Formula	Symmetry	Case	Method	Remark	Result
Ga3Al4P2As5	#160	neutral interstitial gallium (Ga_i), calculated in a cell of 56 atoms	LDA	-	calculated maximum gap around the Fermi energy 0.602 eV; calculated gap between the highest occupied and lowest unoccupied levels 0.000 eV
Nb2PdAl3	P63/mmc	-	mTASK	-	density of states within about 0.4 eV of the Fermi energy 0.359 states/eV per atom
SnGe4SSe4	Cm	neutral Se vacancy (site 4 of 4), 30-atom cell, from the pure elements	SevenNet-0 (machine-learned potential)	doubtful: it relaxed to a cell whose proportions differ from the given one's by over 8%	ΔEf 1.27 eV
PdAlPb	#216	-	r2SCAN	-	a 6.334 Å; volumetric mass density 8.901 g/cm³; average nearest-neighbor distance 2.743 Å; average distance from Pd to its 8 nearest neighbors 2.743 Å
Cu3VSe2Te2	#35	neutral copper vacancy defect (Va_Cu) (site 1 of 2), calculated in a cell of 32 atoms	HSE06	-	calculated maximum gap around the Fermi energy 1.160 eV; calculated gap between the highest occupied and lowest unoccupied levels 0.000 eV
TiPd4Ni3Ge4	P-42m	(001) surface, 12.8 Å film	HSE06	doubtful: it includes the strain energy of another functional's geometry	γ_surf 0.85 J/m2
TiGeO4(100) surface	#119	3.7 Å thin film	LDA	doubtful: it includes the strain energy of another functional's geometry	γ_surf 0.86 J/m2
Ca4AuSnN2(110) surface	#38	4.3 Å thin film	PBEsol	-	work function 3.21 eV
SrRuIrGa2(100) surface	#119	6.4 Å thin film	HSE03	-	calculated energy band gap 0.00 eV
MgAu2Bi(110) surface	#123	9.7 Å thin film	BEEF-vdW	-	density of states within about 0.2 eV of the Fermi energy 0.339 states/eV per atom
Ta5Nb2Ni6	R-3m	-	PBEsol	-	calculated energy band gap 0.00 eV
HfIn2	-	film with its surfaces parallel to the (001) planes, t ≈ 13 Å, outermost In atoms replaced with Al	rev-vdW-DF2	-	density of states within about 0.2 eV of the Fermi energy 0.424 states/eV per atom
Cu10Sn3	P63/m	Ni substituting for Cu (site 2 of 4), 1 in 20	HSEsol	doubtful	density of states within about 0.4 eV of the Fermi energy 0.187 states/eV per atom
Ca2AgAl7	#99	neutral silver vacancy defect (Vac_Ag), 40-atom cell, μi = μi(pure element)	LDA	doubtful: it includes the strain energy of another functional's geometry	ΔEf 1.60 eV
Y4Ga2O(100) surface	#139	9.0 Å thin film	r2SCAN	-	average nearest-neighbor distance 2.594 Å; minimum interatomic distance 2.262 Å
YbBr2	Pnnm	(010) surface, 16.9 Å film	HSE06	doubtful: two programs disagree under PBEsol; 4f levels left out	ionization potential (IP) 8.25 eV